PBE gives a B3P2Sb(11-20) slab in P3m1 (t_film = 6.8 Å) a surface energy γ of 1.18 J m⁻².